Computed values

Within r²SCAN, Ag2Zn2Ga7 (space group #15) is found to have a g(E_F) of 0.29 per eV per atom.
Within r²SCAN, MgTa2O6 (space group #60) is found to have a second-order elastic constant C44 of 92.1 GPa, a second-order elastic constant C55 of 102 GPa and a second-order elastic constant C66 of 80.7 GPa.
Within r²SCAN, HfTi2Ni4Sb4 (space group #121) is found to have a mean Bader basin volume V_Bader of Hf of 14.1 Å^3, a mean Bader basin volume V_Bader of Ti of 10.9 Å^3, a mean Bader basin volume V_Bader of Ni of 16.1 Å^3 and a mean Bader basin volume V_Bader of Sb of 26.7 Å^3.
Within r²SCAN, CaAgAl (space group #74) is found to have a per-atom electron population of the occupied Ag(4d) states of 9.8, a silver 4d band centre (filled states only, Fermi level at zero) of -5.34 eV, a per-atom electron population of the occupied Al(3p) states of 2.9 and an aluminum 3p band centre (filled states only, Fermi level at zero) of -2.48 eV.